Computed values

RuIr2Cu (space group P4/mmm) | PET-OMat-S (machine-learned potential) | Voigt–Reuss–Hill shear modulus 140.6 GPa | VRH Young's modulus 356.4 GPa | single-crystal elastic constant C11 514.1 GPa | single-crystal elastic constant C12 119.0 GPa | single-crystal elastic constant C13 186.5 GPa | single-crystal elastic constant C33 320.6 GPa
In3PAsSb (space group P3m1) | PBEsol | Voigt–Reuss–Hill shear modulus 24.35 GPa | VRH Young's modulus 63.33 GPa | single-crystal elastic constant C11 89.16 GPa | single-crystal elastic constant C12 37.39 GPa | single-crystal elastic constant C13 30.83 GPa | single-crystal elastic constant C33 99.84 GPa
Ba4MgZn3Ge4 (space group I-42m) | SevenNet-l3i5 (machine-learned potential) | Voigt–Reuss–Hill shear modulus 14.25 GPa | VRH Young's modulus 36.17 GPa | maximum zone-centre vibrational frequency of the computational cell 199.4 cm⁻¹ | ΔE_mix vs. P4/nmm BaMgGe and P4/nmm BaZnGe 7.840 meV per atom | Poisson's ratio ν_H in the Hill approximation 0.269 | v_L (polycrystal) 2.944 km/s
Ga3InP3Sb (space group Amm2) | PBEsol | Voigt–Reuss–Hill shear modulus 39.99 GPa | VRH Young's modulus 100.7 GPa | Poisson's ratio ν_H in the Hill approximation 0.259 | Vickers hardness predicted by an empirical model 6.039 GPa | v_L (polycrystal) 5.067 km/s
Ta2Mo3W (space group Cmmm) | EAM (force field) | Voigt–Reuss–Hill shear modulus 103.5 GPa | VRH Young's modulus 272.1 GPa | maximum zone-centre vibrational frequency of the computational cell 233.9 cm⁻¹ | ΔE_mix vs. Cmmm Ta5W and Cmmm Mo5W -57.26 meV per atom | Poisson's ratio ν_H in the Hill approximation 0.314 | v_L (polycrystal) 5.211 km/s
RuPdZn2 (space group P4/mmm) | PET-OMAD-S (machine-learned potential) | Voigt–Reuss–Hill shear modulus 62.83 GPa | VRH Young's modulus 168.6 GPa | single-crystal elastic constant C11 295.0 GPa | single-crystal elastic constant C12 73.26 GPa | single-crystal elastic constant C13 162.6 GPa | single-crystal elastic constant C33 208.5 GPa
Sr4GeS5 (space group I4/mmm) | PET-OMAD-S (machine-learned potential) | Voigt–Reuss–Hill shear modulus 32.49 GPa | VRH Young's modulus 81.32 GPa | single-crystal elastic constant C11 96.42 GPa | single-crystal elastic constant C12 48.32 GPa | single-crystal elastic constant C13 19.53 GPa | single-crystal elastic constant C33 123.5 GPa
NaAgPbSnCl6 (space group R3) | PET-OMat-S (machine-learned potential) | Voigt–Reuss–Hill shear modulus 4.10 GPa | VRH Young's modulus 11.48 GPa | single-crystal elastic constant C11 26.81 GPa | single-crystal elastic constant C12 19.93 GPa | single-crystal elastic constant C13 14.85 GPa | single-crystal elastic constant C33 22.82 GPa
Hg5S2Se2Te (space group I-4m2) | PBEsol | Voigt–Reuss–Hill shear modulus 14.32 GPa | VRH Young's modulus 39.39 GPa | single-crystal elastic constant C11 78.90 GPa | single-crystal elastic constant C12 33.34 GPa | single-crystal elastic constant C13 46.83 GPa | single-crystal elastic constant C33 60.32 GPa
AsCrF6 (space group R-3) | PBEsol | Voigt–Reuss–Hill shear modulus 28.11 GPa | VRH Young's modulus 59.36 GPa | single-crystal elastic constant C11 52.16 GPa | single-crystal elastic constant C12 -15.37 GPa | single-crystal elastic constant C13 21.78 GPa | single-crystal elastic constant C33 76.65 GPa
TlZnF3 (space group Pm-3m) | PET-MAD-S 1.6 (machine-learned potential) | Voigt–Reuss–Hill shear modulus 32.15 GPa | VRH Young's modulus 85.23 GPa | single-crystal elastic constant C11 122.3 GPa | single-crystal elastic constant C12 60.90 GPa | single-crystal elastic constant C44 33.15 GPa | Poisson's ratio ν_H in the Hill approximation 0.325
BaSr3Ag4Sb4 (space group C2/m) | PBEsol | Voigt–Reuss–Hill shear modulus 29.58 GPa | VRH Young's modulus 73.49 GPa | Poisson's ratio ν_H in the Hill approximation 0.242 | v_L (polycrystal) 3.664 km/s | transverse wave speed c_T in a polycrystalline solid 2.137 km/s | Debye temperature from elastic constants 231.9 K
Mg2ScIn (space group P4/mmm) | PET-OMAD-S (machine-learned potential) | Voigt–Reuss–Hill shear modulus 22.60 GPa | VRH Young's modulus 59.26 GPa | single-crystal elastic constant C11 66.58 GPa | single-crystal elastic constant C12 62.28 GPa | single-crystal elastic constant C13 30.14 GPa | single-crystal elastic constant C33 92.59 GPa
K2CsOBr (space group P4/mmm) | MACE-MPA-0 (machine-learned potential) | Voigt–Reuss–Hill shear modulus 11.47 GPa | VRH Young's modulus 28.89 GPa | single-crystal elastic constant C11 38.56 GPa | single-crystal elastic constant C12 13.11 GPa | single-crystal elastic constant C13 9.72 GPa | single-crystal elastic constant C33 37.89 GPa
La2Ti4CoIr3 (space group Amm2) | PET-OMat-S (machine-learned potential) | Voigt–Reuss–Hill shear modulus 27.75 GPa | VRH Young's modulus 77.37 GPa | maximum zone-centre vibrational frequency of the computational cell 312.5 cm⁻¹ | ΔE_mix vs. I4/mmm LaTi2Ir2 and I4/mmm LaTi2Co2 2.722 meV per atom | Poisson's ratio ν_H in the Hill approximation 0.394 | v_L (polycrystal) 4.123 km/s
AuAlSeS (space group P-1) | PET-OMat-S (machine-learned potential) | Voigt–Reuss–Hill shear modulus 30.50 GPa | VRH Young's modulus 79.02 GPa | maximum zone-centre vibrational frequency of the computational cell 400.3 cm⁻¹ | ΔE_mix vs. C2/c AuAlS2 and C2/c AuAlSe2 14.87 meV per atom | Poisson's ratio ν_H in the Hill approximation 0.296 | v_L (polycrystal) 3.986 km/s
Cs2SrCaCl6 (space group Fm-3m) | PET-MAD-S 1.6 (machine-learned potential) | Voigt–Reuss–Hill shear modulus 12.42 GPa | VRH Young's modulus 31.89 GPa | single-crystal elastic constant C11 55.86 GPa | single-crystal elastic constant C12 8.91 GPa | single-crystal elastic constant C44 7.88 GPa | Poisson's ratio ν_H in the Hill approximation 0.284
AgHg2GaO4 (space group I-42m) | SevenNet-0 (machine-learned potential) | Voigt–Reuss–Hill shear modulus 9.20 GPa | VRH Young's modulus 26.72 GPa | single-crystal elastic constant C11 107.3 GPa | single-crystal elastic constant C12 104.3 GPa | single-crystal elastic constant C13 85.10 GPa | single-crystal elastic constant C33 89.22 GPa
Hf4ZnGaC2 (space group P-6m2) | SevenNet-0 (machine-learned potential) | Voigt–Reuss–Hill shear modulus 48.76 GPa | VRH Young's modulus 128.7 GPa | single-crystal elastic constant C11 199.8 GPa | single-crystal elastic constant C12 77.89 GPa | single-crystal elastic constant C13 92.13 GPa | single-crystal elastic constant C33 152.3 GPa
KLaSn2O6 (space group C2/m) | MACE-MPA-0 (machine-learned potential) | Voigt–Reuss–Hill shear modulus 30.32 GPa | VRH Young's modulus 80.85 GPa | Poisson's ratio ν_H in the Hill approximation 0.333 | v_L (polycrystal) 5.210 km/s | transverse wave speed c_T in a polycrystalline solid 2.607 km/s | Debye temperature from elastic constants 326.1 K
K2PdF3Cl (space group Amm2) | PET-MAD-S 1.6 (machine-learned potential) | Voigt–Reuss–Hill shear modulus 10.58 GPa | VRH Young's modulus 27.62 GPa | Poisson's ratio ν_H in the Hill approximation 0.305 | v_L (polycrystal) 3.367 km/s | transverse wave speed c_T in a polycrystalline solid 1.782 km/s | Debye temperature from elastic constants 219.5 K
monoclinic silver carbonate | PET-OMAD-S (machine-learned potential) | Voigt–Reuss–Hill shear modulus 18.47 GPa | VRH Young's modulus 50.81 GPa | Poisson's ratio ν_H in the Hill approximation 0.376 | v_L (polycrystal) 3.855 km/s | transverse wave speed c_T in a polycrystalline solid 1.721 km/s | Debye temperature from elastic constants 250.8 K
TiPdCoGa (space group F-43m) | HSE12s (remark: doubtful: the cell is unstable against strain in DFT) | Voigt–Reuss–Hill shear modulus 73.38 GPa | VRH Young's modulus 191.0 GPa | single-crystal elastic constant C11 207.3 GPa | single-crystal elastic constant C12 136.6 GPa | single-crystal elastic constant C44 119.1 GPa | Poisson's ratio ν_H in the Hill approximation 0.301
Cd2HgZnS4 (space group Pmm2) | PET-OMat-S (machine-learned potential) | Voigt–Reuss–Hill shear modulus 19.90 GPa | VRH Young's modulus 53.26 GPa | Poisson's ratio ν_H in the Hill approximation 0.339 | v_L (polycrystal) 3.959 km/s | transverse wave speed c_T in a polycrystalline solid 1.956 km/s | Debye temperature from elastic constants 224.4 K